[HSE06] francium lithium molybdenum fluoride (Fr2LiMoF6) (Fm-3m, no. 225): theoretical band gap = 4.51 eV
[r2SCAN+U] RaNiAtO6 (C2): theoretical band gap = 0.89 eV
[GW (G0W0@r2SCAN)] Bi2WO4(TeO3)2 (C2/c, no. 15): theoretical band gap = 4.33 eV
[HSE06] MgF2 (Pbcn): theoretical band gap = 9.66 eV [experimental value: MgF2 (P42/mnm): optical gap 11.8 eV (single crystal)]
[HSE06] SrFe(PO4)2 (P-1): theoretical band gap = 1.34 eV
[HSE06] barium iridium oxide (BaIrO3) (C2/c, no. 15): theoretical band gap = 0.21 eV [experimental value: BaIrO3 (9R, C2/m): optical gap 0.15 eV (single crystal, approximate, gap opening below the 180 K magnetic transition)]
[HSE06] C12H17IO3 (P2_1, no. 4): theoretical band gap = 4.59 eV
[HSE06] erbium cobalt silicide (Er3CoSi3) (C2/m, no. 12) (remark: 4f levels left out): theoretical band gap = 0.00 eV
[HSE06] copper zirconium tin sulfide (Cu2ZrSn2S5) (C2/m, no. 12): theoretical band gap = 0.73 eV
[HSE06] Cs2KNbPo4 (I-42m, no. 121): theoretical band gap = 1.51 eV
[HSE06] Ag3RuO4 (P4122): theoretical band gap = 1.56 eV
[HSE06] C34H22F4 (P-1, no. 2): theoretical band gap = 2.74 eV
[HSE06] Er4O3Br4 (Pmm2, no. 25) (remark: 4f levels left out): theoretical band gap = 1.60 eV
[HSE06] Ba2PaIrS6 (Fm-3m): theoretical band gap = 2.18 eV
[HSE06] cesium yttrium actinium sulfide (Cs3YAc2S6) (C2/m, no. 12): theoretical band gap = 3.42 eV
[r²SCAN] Mg-Zn-Ga compound MgZnGa5 (P4/mmm, no. 123): theoretical band gap = 0.00 eV